Computed values

formula  symmetry  system  functional  remark  Fermi-contact hyperfine coupling a for silicon-29 [MHz]  ²⁹Si anisotropic hyperfine parameter b (with A∥ = a + 2b) [MHz]
α-quartz silicon(IV) oxide  P3_221  boron incorporated on the silicon sublattice neighboring nitrogen incorporated on the oxygen sublattice (B_Si–N_O), charge +1, spin 1/2, about C1 symmetry, nucleus: Si with 3 O at 1.59 to 1.60 Å and 1 N at 1.89 Å, 1.89 Å from the atom with the most spin  PBEsol on HSE06 geometries  the isotropic part lacks core polarization  21.7  0.48